Simulation summary

Calculations on MeSH adsorbed on bare CoSi2(111), ending in a Si-Co-Si trilayer (coverage 0.91 × 10¹⁴ cm⁻², molecular state) with RPBE yield a closest bonding distance of adsorbate S to surface Co of 2.29 Å.